Simulation summary

formula & case & method & remark & result \\
\hline
OH-terminated a-WO3 (4.1 OH/nm²) as a model for tungsten native oxide & reaction [C4H12NSi]H* + MoCl5 → [C4H12NSi]MoCl4* + HCl at a full inhibitor layer of bis(dimethylamino)dimethylsilane (bound by SiMe2(NMe2)2 + 2 H* → SiC4H13N* + C2H7N; 2.0 per nm²), less one molecule per cell,, cell footprint 1.46 nm² & optB88-vdW//r2SCAN+rVV10 & not checked against measurements; from a constrained structure, not a true saddle; one patch of a glass that a learned potential made & TS energy relative to separated reactants 1.67 eV; reaction barrier from the adsorbed state 3.56 eV \\
amorphous HfO2 & reaction Hf-O + NH3 → Hf-NH2 + H-O of one molecule with one Hf-O bond, at one 1.92 Å bond picked for a low transition state and for a low product, with the attacked Hf bonded to 7 O, and the leaving O to 2 Hf at an angle of 113° to the bond & r2SCAN on r2SCAN+rVV10 geometries & barely checked against measurements; a learned potential made the glass; other bonds change too; probably about 0.2 eV too low, to judge by coupled cluster on molecules; the search is unsure in glasses with a metal; the attacked bond doesn't fully break & transition-state energy relative to the gas-phase molecule and pristine glass 0.39 eV \\
clean molybdenum (110) surface & reaction Mo(NtBu)2(NMe2)2 → Mo(NtBu)2(NMe2)* + NMe2* (Mo(NtBu)2(NMe2)2 = bis(tert-butylimido)bis(dimethylamido)molybdenum) at a full inhibitor layer of (dimethylamino)trimethylsilane (bound by SiMe3(NMe2) → SiC5H14N* + ½ H2; 2.0 per nm²), cell footprint 1.54 nm² & optB88-vdW//r2SCAN+rVV10 & not checked against measurements; the inhibitors move aside, over an unknown barrier & TS energy relative to separated reactants 0.89 eV; reaction barrier from the adsorbed state 2.13 eV; shift of the transition-state energy by the inhibitor, inhibited less uninhibited surface, each at its best site 4.91 eV \\
OH-terminated amorphous TiO2 (4.1 OH nm⁻²) & reaction O-[C6H11]* + Ru(EtCp)2 → O-Ru(EtCp)* + [C6H11]EtCp (Ru(EtCp)2 = bis(ethylcyclopentadienyl)ruthenium) at a full inhibitor layer of 3-hexyne (bound by hexyne + H* → C6H11*; 2.7 per nm²), cell footprint 1.46 nm² & optB88-vdW//r2SCAN+rVV10 & not checked against measurements; a higher saddle may lie on the way; an unconfirmed saddle; one patch of a glass that a learned potential made & TS energy relative to separated reactants 2.03 eV; reaction barrier from the adsorbed state 2.94 eV \\
pristine (100) surface of TiN & reaction MoCl5 → MoCl4* + Cl* at a full inhibitor layer of 1-hexyne (bound by BuCCH → C6H9* + ½ H2; 5.6 per nm²), cell footprint 1.78 nm² & optB88-vdW//r2SCAN+rVV10 & not checked against measurements; the inhibitors move aside, over an unknown barrier; the top may be a constrained point on the way into the layer & TS energy relative to separated reactants -0.10 eV; shift of the transition-state energy by the inhibitor, inhibited less uninhibited surface, each at its best site 4.96 eV \\
amorphous Si3N4 with surface densities of 4.3 NH2 and 4.3 NH per nm² & reaction N-[C3H7Cl2Si]* + HfCp(NMe2)3 → N-Hf(C5H5)(NMe2)2* + [C3H7Cl2Si]NMe2 (HfCp(NMe2)3 = (cyclopentadienyl)tris(dimethylamido)hafnium) at a full inhibitor layer of trichloro(propyl)silane (bound by Si(nPr)Cl3 + H* → SiC3H7Cl2* + HCl; 2.6 per nm²), less one molecule per cell,, cell footprint 1.16 nm² & optB88-vdW//r2SCAN+rVV10 & not checked against measurements; from a constrained structure, not a true saddle; its edge-sharing tetrahedra may be unusually reactive; one patch of a glass that a learned potential made; the slab has a lower form & TS energy relative to separated reactants 2.78 eV; reaction barrier from the adsorbed state 3.76 eV \\
amorphous SiO2 with 4.1 OH per nm² & reaction [C2H3O2]* + Hf(NMe2)4 → NMe2* + [C2H3O2]Hf(NMe2)3 (Hf(NMe2)4 = tetrakis(dimethylamido)hafnium) at a full inhibitor layer of acetic acid (bound by AcOH + OH* → C2H3O2* + H2O; 3.4 per nm²), 1.45 nm² cell & r2SCAN+rVV10 & not checked against measurements; from a constrained structure, not a true saddle; one patch of a glass that a learned potential made; the slab has a lower form & TS energy relative to separated reactants -0.97 eV; reaction barrier from the adsorbed state 0.12 eV \\
amorphous Al2O3 with 7.2 OH per nm² & reaction O-H* + AlMe2(OiPr) → O-AlMe2* + iPrOH (AlMe2(OiPr) = isopropoxodimethylaluminium) at a full inhibitor layer of acetylacetone (enol) (bound by Hacac + OH* → C5H7O2* + H2O; 3.6 per nm²), less one molecule per cell,, 1.11 nm² cell & HSE06-D3(BJ)//r2SCAN+rVV10 & not checked against measurements; from a constrained structure, not a true saddle; one patch of a glass that a learned potential made; the slab has a lower form & TS energy relative to separated reactants -0.74 eV; reaction barrier from the adsorbed state 0.61 eV; shift of the transition-state energy by the inhibitor, inhibited less uninhibited surface, each at its best site 1.67 eV \\
Si(100)-(2×1) with two Cl per dimer, one on each dimer atom & reaction Cl* + Si2H6 → H* + SiH2(SiH3)Cl, cell footprint 1.18 nm² & ωB97M-V//r2SCAN+rVV10 & r2SCAN+rVV10 missed its lab check on barriers & TS energy relative to separated reactants 1.25 eV \\
clean tungsten (110) surface & reaction Hf(NMe2)4 → C8H23HfN4* + H* (by C-H scission; Hf(NMe2)4 = tetrakis(dimethylamido)hafnium) at a full inhibitor layer of trimethoxy(propyl)silane (bound by Si(nPr)(OMe)3 → SiC5H13O2* + CH2O* + ½ H2; 2.0 per nm²), cell footprint 1.48 nm² & r2SCAN+rVV10 & not checked against measurements; an unconfirmed saddle; the inhibitors move aside, over an unknown barrier & TS energy relative to separated reactants 0.51 eV; reaction barrier from the adsorbed state 1.41 eV; shift of the transition-state energy by the inhibitor, inhibited less uninhibited surface, each at its best site 4.13 eV \\
fluorosilicate glass (SiOF) with 7% F (modelled as Si36F8O68) & reaction Si-O + HF → Si-F + H-O of one molecule with one Si-O bond, at one 1.62 Å bond picked as typical, with the attacked Si bonded to 4 O, and the leaving O to 2 Si at an angle of 150° to the bond & r2SCAN on r2SCAN+rVV10 geometries & barely checked against measurements; the glass is a bond-switching model; probably about 0.2 eV too low, to judge by coupled cluster on molecules & transition-state energy relative to the gas-phase molecule and pristine glass 1.13 eV; reaction barrier measured from the molecule's most stable state beside the bond 1.34 eV \\
clean ruthenium (0001) surface & reaction RuCp2 → C10H9Ru* + H* (by C-H scission; RuCp2 = bis(cyclopentadienyl)ruthenium) at a full inhibitor layer of acetylacetone (enol) (bound by Hacac → C5H7O2* + ½ H2; 2.5 per nm²), less one molecule per cell,, cell footprint 1.57 nm² & r2SCAN+rVV10 & not checked against measurements & TS energy relative to separated reactants -0.48 eV; reaction barrier from the adsorbed state 0.39 eV; shift of the transition-state energy by the inhibitor, inhibited less uninhibited surface, each at its best site 1.60 eV; reaction energy with the products still adsorbed, referenced to the separated reactants -0.84 eV \\
ZrO2 with an amorphous structure & reaction Zr-O + NH3 → Zr-NH2 + H-O of one molecule with one Zr-O bond, one scissile bond of 2.03 Å selected for a low-lying transition state, with 7 O around the target Zr and 3 Zr around the leaving O, whose other bonds are at 106° and 110° to it & PBE0-D3(BJ) on r2SCAN+rVV10 geometries & barely checked against measurements; a learned potential made the glass; other bonds change too; probably about 0.2 eV too low, to judge by coupled cluster on molecules; the search is unsure in glasses with a metal; the attacked bond doesn't fully break & transition-state energy relative to the gas-phase molecule and pristine glass 0.13 eV \\
clean copper (111) surface & reaction Ru(EtCp)2 → C14H17Ru* + H* (by C-H scission; Ru(EtCp)2 = bis(ethylcyclopentadienyl)ruthenium) at a full inhibitor layer of methanethiol (bound by MeSH → CH3S* + ½ H2; 6.1 per nm²), cell footprint 1.48 nm² & rev-vdW-DF2//r2SCAN+rVV10 & not checked against measurements; an unconfirmed saddle & TS energy relative to separated reactants 1.53 eV; reaction barrier from the adsorbed state 2.24 eV; shift of the transition-state energy by the inhibitor, inhibited less uninhibited surface, each at its best site 1.19 eV \\
clean platinum (111) surface & reaction MoCl5 → MoCl4* + Cl* at a full inhibitor layer of acetylacetone (enol) (bound by Hacac → C5H7O2* + ½ H2; 2.4 per nm²), less one molecule per cell,, cell footprint 1.67 nm² & rev-vdW-DF2//r2SCAN+rVV10 & not checked against measurements & TS energy relative to separated reactants -2.03 eV; shift of the transition-state energy by the inhibitor, inhibited less uninhibited surface, each at its best site 0.33 eV; reaction energy with the products still adsorbed, referenced to the separated reactants -2.28 eV \\
carbon-doped oxide (SiCOH) with two CH3 for every three Si (amorphous Si27C18O45H54 model) & reaction Si-O + HBr → Si-Br + H-O of one molecule with one Si-O bond, one typical bond, r = 1.62 Å, θ(Si–O–Si) = 139°, nearest neighbors of attacked Si: 4 O, of leaving O: 2 Si & PBE0-D3(BJ) on r2SCAN+rVV10 geometries & barely checked against measurements; the glass is a bond-switching model; probably about 0.2 eV too low, to judge by coupled cluster on molecules & transition-state energy relative to the gas-phase molecule and pristine glass 1.19 eV; reaction barrier measured from the molecule's most stable state beside the bond 1.60 eV \\
Cu native-oxide surrogate, Cu2O(100) with 5.6 bridging OH per square nanometer & reaction [C2H5O]* + Hf(NMe2)4 → NMe2* + [C2H5O]Hf(NMe2)3 (Hf(NMe2)4 = tetrakis(dimethylamido)hafnium) at a full inhibitor layer of ethanol (bound by EtOH + OH* → C2H5O* + H2O; 5.6 per nm²), cell footprint 1.43 nm² & optB88-vdW//r2SCAN+rVV10 & not checked against measurements; a higher saddle may lie on the way; from a constrained structure, not a true saddle & TS energy relative to separated reactants 1.38 eV; reaction barrier from the adsorbed state 2.17 eV \\